Computed values

With r2SCAN on r2SCAN+rVV10 geometries, we obtain for one N2 molecule in GeSe (amorphous) (at one cell's bottleneck, in a ring of 11 Ge and 5 Se atoms, centred 1.8 Å from the nearest atom of the undisturbed glass, closest contact N to Se 2.88 Å) (remark: not checked against measurements; a learned potential made the glass; the top is approximate, as no saddle converged) a permeation energy barrier ΔE_perm (top of the easiest pathway through the glass, with the free gas as zero) of 1.61 eV and a diffusion barrier (highest point on the lowest-barrier path through the glass, relative to the lowest-energy site) of 1.11 eV.
With PBE0-D3(BJ) on r2SCAN+rVV10 geometries, we obtain for one NH3 molecule in amorphous As2Se3 (at one cell's bottleneck, centred 2.03 Å from the nearest atom of the undisturbed glass, closest contact H to Se 2.57 Å) (remark: not checked against measurements; a learned potential made the glass; a lower path may be missing) a permeation energy barrier ΔE_perm (top of the easiest pathway through the glass, with the free gas as zero) of 0.47 eV and a diffusion barrier (highest point on the lowest-barrier path through the glass, relative to the lowest-energy site) of 1.29 eV.